Calculated properties

Th₃Si₂ (P4/mbm), (201) face
functional: RPBE
E_ads(H) from RPBE: -0.76 eV
E_ads(Cl) from RPBE: -2.60 eV
ΔE_H* − ΔE_Cl* (RPBE): 1.84 eV

Al₂Pd₃Hf₃ (Cmcm), (001) face
functional: r²SCAN
surface formation energy: 1.60 J m-2

Cu2Al2Se3S (C2), interstitial Ni
functional: the study of a defect in HSE06 (with r²SCAN's lattice and size correction)
depth of the defect donor level from the conduction band edge (HSE06 hybrid functional): 1.39 eV
HSE06 energy separation between the deepest defect level and the nearest band edge: 1.12 eV

La2NH (R-3m)
functional: r²SCAN
V/N: 18.5 A^3/atom

InSm₂Te (R3̄m)
functional: r²SCAN+rVV10
K_0: 59 GPa

Cd₅SeS₄ (R3m)
functional: HSE06
computed VBM–CBM gap: 1.71 eV

Ga₄AuCu₃Te₈ (P1)
functional: r²SCAN+rVV10
theoretical density: 6.36 g cm⁻³
energy relative to the most stable decomposition products: 11 meV per atom
E_coh: 3.32 eV per atom

YSeBr (Pmmn)
functional: PBEsol, at the ground state's structure
estimated E_C − E_5d(Ce³⁺): 0.40 eV

As16S17 (P1)
functional: r²SCAN+rVV10
V/N: 25.9 A^3/atom

clinoenstatite (MgSiO₃) (P2₁/c), oxygen interstitial (Oᵢ)
functional: r²SCAN, against HSE06's band edges
acceptor charge transition level referenced to the VBM: 2.67 eV
ionisation energy of the defect's deepest level with respect to the closer band edge: 3.22 eV

NbS (Fm3̄m)
functional: r²SCAN
theoretical density: 6.27 g cm⁻³
E_coh: 5.32 eV per atom
total density of states (TDOS) at E_F: 0.742 per eV per atom

DyKS₂ (R3̄m), (101̄4) face
functional: r²SCAN+rVV10
remark: 4f levels left out
semilocal ionisation potential IP = E_vac − E_V: 5.10 eV
electron affinity (semilocal DFT): 2.49 eV

Mn₂LiO₃ (P1)
functional: r²SCAN+U
K_0: 125 GPa

CoZr₂P (P2₁/m)
functional: r²SCAN+rVV10
theoretical density: 6.83 g cm⁻³
energy relative to the most stable decomposition products: 12 meV per atom
E_coh: 6.10 eV per atom
total density of states (TDOS) at E_F: 0.67 per eV per atom

Au₃BaLi₂ (Cmcm), (110) face
functional: PBEsol
surface formation energy: 0.61 J m-2

FeMg₇Si₄O₁₆ (P1̄)
functional: r²SCAN+U
K_0: 133 GPa